Computed values

According to DFT-HSE06, LiMg₆MnO₈ (No. 123) (+2% biaxial strain in the (100) plane) has a magnetic moment of 0.2 μ_B/atom.